First-principles data

## hydroxylated (001) face of monoclinic-phase HfO2 bearing 7.6 bridging OH groups per square nanometer, surface Hf atom (bonded to 6 O, and to F of the adsorbate; 1.1 Å below the adsorbate-free surface's top heavy atom) beside reacted MoF6 (split into F5MoO (with O from the slab, on Hf) and F (on Hf)), at a coverage of 0.95/nm²
PBEsol ΔSCF on r²SCAN+rVV10 geometries results
remark: its lab check passed, but had no case like this; other products may be lower; less sure for a transition metal in a compound
Hf 4f7/2 chemical shift referenced to the substrate's own Hf 4f7/2 line: 0.01 eV

## alpha-quartz silicon(IV) oxide in #154, vacancy–H complex (V_Si–H_i), overall spin moment 2 μB when the defect charge is +1, 1 μB when it is 0
DD-r²SCAN results
(+/0) charge transition level above the VBM: 4.04 eV
(+/0) charge transition level below the CBM: 6.54 eV